First-principles data

r2SCAN gives one added atom of indium in hexagonal tantalum disilicide (P6222) (kick-out configuration on an Si site) an atomic magnetic moment of indium of 0 μB, a relaxation volume of 27.1 Å3, a shortest indium-silicon distance of 2.64 Å and a shortest indium-tantalum distance of 2.72 Å.
r2SCAN predicts that In(i) diffusion in hexagonal zirconium boride (P6/mmm) has a magnetic moment of In in the lowest-energy state of 0 μB, a relaxation volume Ω_rel of the lowest-energy state of 31.6 Å3, a d_min(In-B) in the lowest-energy configuration of 2.12 Å and a d_min(In-Zr) in the lowest-energy configuration of 2.68 Å.
r2SCAN predicts that In diffusion via vacancies in cubic nickel monoaluminide (Pm-3m) (initial configuration In on Ni site plus V(Ni), ground-state pair has In shifted to the Al site) has a m_In at the TS of 0 μB, a relaxation volume at the saddle point of 16.6 Å3, a closest In-Ni contact in the saddle-point configuration of 2.43 Å and a closest In-Al contact in the saddle-point configuration of 2.68 Å.